Simulation summary

| compound | system | theory | remark | inclination of the molecular tails to the surface normal [°] |
|---|---|---|---|---|
| Al(111) (clean surface) | ordered monolayer of the phosphonic acid C18H39O3P (R-PO(OH)2 → RPO3* + H2, R = octadecyl), grafting density 4.84 molecules/nm², 1 per simulation cell | rev-vdW-DF2 | this kind of calculation missed its lab check; such tilts were far too large; the molecules pull a cation off the surface, and may etch it | 34 |